Simulation summary

IrV3Zr2 [P6_3/mmc] | rev-vdW-DF2 | density of states within about 0.4 eV of the Fermi level: 1.067 states/eV per atom
Au4AgSn [C2/m], (010) surface, 13.2 Å film | r²SCAN+SOC (remark: doubtful) | density of states within about 0.2 eV of the Fermi level: 0.242 states/eV per atom
RuFeSc10 [P-1] | PET-OMat-S (machine-learned potential) | shear modulus (Hill average): 29.11 GPa | Young's modulus (Hill average): 74.95 GPa | highest zone-centre vibration of the computed cell: 255.9 cm⁻¹ | energy of mixing from Sc5Fe and Sc5Ru in the C2/m structure: 5.019 meV/atom | Poisson's ratio (Hill average): 0.287 | longitudinal speed of sound in a polycrystal: 5.045 km/s
ordered Hf0.5Ti1.5Pd [P4mm] | DFT (PBEsol) | density of states within about 0.2 eV of the Fermi level: 0.670 states/eV per atom | shear modulus (Hill average): 62.69 GPa | Young's modulus (Hill average): 165.5 GPa | elastic constant C11: 236.8 GPa | elastic constant C12: 98.63 GPa | elastic constant C13: 132.0 GPa
HfSnS2Se2 [P3m1], Cl substituting for Se (site 2 of 4), 1 in 16 | r²SCAN+D3(BJ) (remark: doubtful) | theoretical widest gap near the Fermi level: 0.586 eV
Mo4W2C5Si [P3m1], neutral antisite Si on the Mo sublattice (site 2 of 4), cell size N_atoms = 48 | DFT (r2SCAN) | density of states within about 0.4 eV of the Fermi level: 0.338 states/eV per atom
Ti2Hf2CN3 [P4/mmm], B-on-C substitution, substitution level 1/4 | MACE-MPA-0 (machine-learned potential) | substitution energy: 0.66 eV
Ge2ZrTiO6 [R3m], Ga substituting for Ge (site 2 of 2), 1 in 6 | MACE-MPA-0 (machine-learned potential) | substitution energy: 0.49 eV
TaMoN [P4/nmm], Sb substituting for Ta, 1 in 8 | hybrid DFT (HSE06) | density of states within about 0.4 eV of the Fermi level: 0.204 states/eV per atom
ZnCa2BaSe4 [Cmcm], Lu-on-Ba substitution, doped with 25% lutetium | CAM-B3LYP | theoretical widest gap near the Fermi level: 2.624 eV | theoretical gap between filled and empty levels: 0.000 eV
D022 MoNi3 [I4/mmm], (100) surface, 7.1 Å film | vdW-DF3-opt2 (remark: doubtful: it includes the strain energy of another functional's geometry) | surface energy: 2.89 J/m2
(010) InTi5 surface [Cmmm], d_slab = 12.5 Å | DFT (PBEsol) | work function: 4.11 eV
AlPtRuMo5 [Pmm2], neutral Ru vacancy defect, cell size N_atoms = 32 | DFT (r2SCAN) | mean outward shift of the defect site's first shell of neighbours: -0.019 Å | largest shift of a host atom: 0.197 Å
AlB4N5 [I-4], neutral O at an interstitial site, 30-atom supercell, elemental reference states | rSCAN (remark: doubtful: it includes the strain energy of another functional's geometry) | formation energy: 3.53 eV
CoTaSi [F-43m], vanadium-on-Ta substitution, substitution level 1/8 | PET-OMat-S (machine-learned potential) | substitution energy: 0.35 eV
FeB-type TiSi [Pnma] | v2-sregTM | density of states within about 0.4 eV of the Fermi level: 0.397 states/eV per atom
(110) Fe3Mn surface [P4/mmm], d_slab = 3.9 Å | DFT (PBEsol) | work function: 4.18 eV
(100) SnAg3 surface [I4/mmm], d_slab = 8.4 Å | r²SCAN+D3(BJ)-ATM | theoretical band gap: 0.00 eV [lab value: bulk SnAg3 (Pmmn): band gap 0 eV (a metal, no gap)]
CoFCl [P21/m], sheet, 2 layers | sX-LDA | theoretical band gap: 5.87 eV
As2OSeS [C2/m] | PBEsol+D3(BJ) (remark: doubtful: it includes the strain energy of another functional's geometry) | energy of mixing from As2OS2 and As2OSe2 in the C2/m structure: -0.068 meV/atom
(10-10) MnSe surface [P6_3mc], d_slab = 3.6 Å | DFT (r2SCAN) (remark: not the ground state) | largest spin moment on one atom: 4.491 μB
Zn5SeTe4 [I-4m2], (100) surface, 6.4 Å film | hybrid DFT (HSE06) | electron affinity: 3.37 eV
Ta4Ru5Co [C2/m] | DFT (r2SCAN) | density of states within about 0.4 eV of the Fermi level: 0.516 states/eV per atom
ordered Pt3Ge1.5Si0.5 [C2/m], neutral Pt vacancy defect (next to 3 Ge, 4 Pt and 2 Si), 30-atom supercell, elemental reference states | DFT (r2SCAN) | formation energy: 1.01 eV